Computed values

According to PBEsol, Si2GeO6 [C2] has an ε(0) of 5.2.

At the PBEsol level, V_N⁰ in tetragonal NbZrCN [P4/mmm] (32-site supercell) shows a DOS near E_F (about ±0.4 eV) of 0.371 states/eV per atom.

At the r2SCAN+D3(BJ)-ATM level, Sb_Ta in rhombohedral TaTiCN [R3m] (substituted fraction x = 1/7) shows a ΔE_sub of 6.37 eV.

According to PBEsol, the (010) surface of AuCuSn8 [C222] (12.2 Å film) has a work function φ of 4.00 eV.